First-principles data

Within PBEsol on HSE06 geometries, the Y-N pair (YZr–NO) in monoclinic ZrO2 [No. 14] (charge +3, spin 1/2, on the O site with 3 Zr at a mean 2.09 Å, about C1 symmetry, nucleus: Zr with 7 O at 2.02 to 2.35 Å, 3.15 Å from the atom with the most spin) (remark: the isotropic part lacks core polarization) is found to have a b(⁹¹Zr) (axial hf coupling, A∥ = a + 2b) of -2.73 MHz.
The Ta-N pair (TaHf–NO) in HfZrO4 [No. 7] (polar orthorhombic phase, Hf and Zr in alternate (001) planes, charge -1, spin 1/2, on the O site with 2 Hf and 2 Zr at a mean 2.19 Å, about C1 symmetry, nucleus: Zr with 7 O at 2.04 to 2.25 Å, 3.46 Å from the atom with the most spin) was studied in HSE06 (remark: hardly checked against measurements for such a metal; the isotropic part lacks core polarization), where its b(⁹¹Zr) (axial hf coupling, A∥ = a + 2b) equals 0.54 MHz.